Calculated properties

With PET-OMat-S (machine-learned potential), we obtain for TiW6Al (R-3m, rhombohedral) a polycrystalline shear modulus in the Voigt-Reuss-Hill approximation of 78.36 GPa, a VRH-averaged elastic modulus E of 212.2 GPa, an elastic stiffness constant C11 of 365.5 GPa, an elastic stiffness constant C12 of 197.6 GPa, an elastic stiffness constant C13 of 165.9 GPa and an elastic stiffness constant C33 of 395.4 GPa.

With DFT-PBEsol, we obtain for InAuAs2 (C2/m, monoclinic) (-0.8% biaxial strain parallel to (001)) a D(E) averaged from about 0.2 eV below to about 0.2 eV above EF of 0.238 states/eV per atom, a ⟨vF⟩ of 9.331 10⁵ m/s, a strain energy of 1.159 meV atom⁻¹ and a mean in-plane stress (negative in compression) of -0.956 GPa.

With DFT-r2SCAN, we obtain for D022 NbPd3 (I4/mmm, tetragonal) (+2.4% biaxial strain parallel to (001)) a strain perpendicular to the (001) plane of -2.630 %.

With SevenNet-l3i5 (machine-learned potential), we obtain for SrPtAu4 (P-6m2, hexagonal) an elastic stiffness constant C44 of 31.93 GPa, a ν (Hill average) of 0.368, a longitudinal wave velocity of the polycrystalline aggregate of 3.243 km s⁻¹, a vt (polycrystal) of 1.481 km s⁻¹ and a Debye temperature ΘD from the average sound velocity of 178.9 K.

With DFT-HSE06, we obtain for Rh2RuAl4 (R3m) (+1% biaxial strain in the (0001) plane) a strain energy of 2.695 meV atom⁻¹ and a mean in-plane stress (negative in compression) of 2.865 GPa.

With DFT-r2SCAN, we obtain for Fe3Ni7 (C2/m, monoclinic) (+3% biaxial strain parallel to (001)) a lattice parameter a of 13.15 angstrom, a lattice parameter b of 3.640 angstrom, a cell length c of 4.897 angstrom, a ρ of 8.460 g/cm3, a ⟨dNN⟩ of 2.440 angstrom and a distance from iron to the closest atom in its first coordination shell of 2.433 angstrom.

With DFT-PBEsol, we obtain for ordered GeS0.25Te0.75 (R3m, rhombohedral) a minimum optical phonon frequency ω_min at the Γ point (imaginary modes negative) of 47.18 cm-1.

Calculations on ordered PbSe0.5Te0.5 (R-3m, rhombohedral) with AM05 (remark: doubtful: it includes the strain energy of another functional's geometry) yield a relative energy vs. Imma ordering of -13.31 meV atom⁻¹.

With DFT-PBEsol, we obtain for Ce2O3 (P-3m1, trigonal) (-1.5% biaxial strain parallel to (11-20)) a degree of spin polarisation around EF of 92.92 %, a maximum spin magnetic moment on a single atom of 0.887 μ_B, a strain energy of 4.307 meV atom⁻¹ and a mean in-plane stress (negative in compression) of -2.860 GPa.

Calculations on TiTaAl (P63/mmc, hexagonal) with mBEEF yield a calculated energy gap of 0.0 eV.

Calculations on C4Se6 (P21/c) with DFT-PBEsol yield an electron effective mass of 1.20 mₑ.

With DFT-r2SCAN, we obtain for Hf2V3Os (R-3m, rhombohedral) a reflectivity at 589 nm of 67.02 % and a refractive index n (λ = 193 nm) of 1.405.

With PET-OMAD-S+D3(BJ) (machine-learned potential), we obtain for Be2ZnSe3 (Cc, monoclinic) a ΔEf of -0.7 eV per atom.

Calculations on RhMnNi2Se8 (C2/m, monoclinic) (under 1 GPa pressure) with r2SCAN+rVV10 (remark: not the ground state) yield a net spin moment of 0.2 μB/atom.

With DFT-PBEsol, we obtain for CaAgGe (P63/mmc) (remark: without LO-TO splitting) a highest optical phonon frequency at Γ of 227 cm-1.

Calculations on NaSbS2 (P4/mmm, tetragonal) with DFT-r2SCAN yield a ρ of 4.071 g/cm3, a ⟨dNN⟩ of 2.696 angstrom, a lattice parameter a of 3.975 angstrom, a cell length c of 5.391 angstrom and a closest interatomic contact involving sodium of 2.696 angstrom. Measurements on NaSbS2 (β, NaCl type, high-temperature modification, Fm-3m) find a density of 3.54 g/cm³ (directly measured, not X-ray density).

With TASK, we obtain for palmierite-type Ba3Nb2O8 (R-3m) a hole conductivity effective mass (directional harmonic mean) of 1.648 mₑ.

With rSCAN, we obtain for wurtzite BP (P63mc, hexagonal) a hole conductivity effective mass (directional harmonic mean) of 0.335 mₑ.

With vdW-DF-cx, we obtain for Au2AsPS8 (P-4, tetragonal) an electron effective mass of 1.25 mₑ.

Calculations on TiCu3Al8 (C222) (at 3 GPa) with DFT-PBEsol yield a calculated energy gap of 0.0 eV.

Calculations on InGe2Te3 (Immm, orthorhombic) ((001) in-plane biaxial strain of +3%, no out-of-plane cell relaxation) with DFT-HSE06 yield a calculated energy gap of 0.0 eV.

With DFT-PBEsol, we obtain for MgTiAu4 (Cmmm, orthorhombic) an atomic volume of 17 Å^3/atom.

Calculations on Ti2TaMoC3 (P-1) (+0.5% biaxial strain in the (010) plane) with DFT-HSE06 yield an atomic volume of 12 Å^3/atom.

With DFT-PBEsol, we obtain for TcAgF6 (R-3, rhombohedral) a ΔEf of -1.8 eV per atom.